First-principles data

Q: What does r2SCAN+rVV10 and r2SCAN give for triclinic In2S3SeZn (P1, #1) (remark: signs depend on the cell's orientation)?
A: The piezoelectric stress coefficient e21 is -0.02 C/m², the piezoelectric stress coefficient e22 is -0.02 C/m², the piezoelectric stress coefficient e23 is -0.02 C/m², the piezoelectric stress coefficient e24 is 0.09 C/m², the piezoelectric stress coefficient e25 is 0.23 C/m² and the piezoelectric stress coefficient e26 is -0.01 C/m².